Simulation summary

Within r2SCAN on HSE06 geometries, a pair made of a Fe substitutional on Ga and a Ca substitutional on Ga in GaN (charge 0, spin 2, about Cs symmetry, nucleus: Ga with 4 N at 1.93 to 1.98 Å, 3.13 Å from the atom with the most spin, mean of 2 alike) (remark: the isotropic part lacks core polarization; in a test radical the isotropic part was over 25% off the all-electron value) is found to have an isotropic ⁶⁹Ga hyperfine coupling a of 10.7 MHz and an axial ⁶⁹Ga hyperfine coupling b (A∥ = a + 2b) of 0.81 MHz. Within r2SCAN on HSE06 geometries, a Mo substitutional on Ga in β-Ga₂O₃ (space group C2/m, monoclinic) (charge 0, spin 3/2, on the Ga site with 6 O at a mean 2.00 Å, about Cs symmetry, nucleus: Ga with 6 O at 1.93 to 2.09 Å, 3.12 Å from the atom with the most spin, mean of 2 alike) (remark: the isotropic part lacks core polarization; in a test radical the isotropic part was over 25% off the all-electron value) is found to have an isotropic ⁶⁹Ga hyperfine coupling a of 44.1 MHz and an axial ⁶⁹Ga hyperfine coupling b (A∥ = a + 2b) of 0.74 MHz.